When Ca3AgAl3Sn2 in P-62m is calculated with r2SCAN meta-GGA, the real part ε1 of the complex permittivity for 633 nm light is -1.6 and the imaginary relative permittivity (2nk) at 633 nm is 31.
When LaMnNiGe2 in #119 is calculated with r2SCAN meta-GGA, the real part ε1 of the complex permittivity for 633 nm light is 5.9 and the imaginary relative permittivity (2nk) at 633 nm is 17.
When Ti2Ir2PdCuAl2 in P-4m2 is calculated with r2SCAN meta-GGA, the real part ε1 of the complex permittivity for 633 nm light is 4.0 and the imaginary relative permittivity (2nk) at 633 nm is 20.
We ran r2SCAN meta-GGA on Sc2ZrP3 in #62 and found that its real part ε1 of the complex permittivity for 633 nm light is 7.8 and its imaginary relative permittivity (2nk) at 633 nm is 8.9.